Q: What does r2SCAN give for Os replacing Ge (Os_Ge) in rutile GeO₂ (spin magnetic moments of 2 and 1 μB in charge states 0 and -1, respectively) (remark: one charge would lose its carrier to a band; such barriers missed their lab check, and real ones can be far lower)?
A: The classical thermal barrier for electron capture from the 1D configuration-coordinate model, starting charge state 0 is 0.47 eV, the Marcus activation energy for electron capture by the defect in charge state 0 is 0.46 eV, the classical barrier for hole capture at charge state -1 (configuration-coordinate diagram) is 1.85 eV and the non-radiative hole-capture barrier by Marcus theory, starting from charge state -1 is 2.16 eV.

Q: What does HSE06 give for O interstitial in 10:1:1 (In:Ga:Zn) amorphous In-Ga-Zn oxide (site that relaxes to a peroxide ion in charge state 0, with one O bonded to In at 2.23 and 2.25 Å and the second O to Zn at 1.97 Å and In at 2.26 and 2.41 Å, EF = E_CBM, μ referenced to ½O₂) (remark: a learned potential made the glass; not checked against measurements, and a related check on crystals missed; one site in one model)?
A: The defect formation energy E^f[X^q] for q = -2 is 0.11 eV.